Task: estimate the B3LYP-D4/C-PCM with 12 explicit outer waters result for aqueous [Ce(C5H7O2)2(H2O)4]⁺ (square antiprismatic, doublet, ligand bound by 4 carbonyl O; ligand, in any protonation state: acetylacetonate).
Answer: average cerium–carbonyl O bond length 2.482 Å, mean bond length ⟨Ce–Ow⟩ 2.592 Å, count of donated hydrogen bonds to outer-sphere water 8 and number of hydrogen bonds accepted from outer-sphere water molecules 6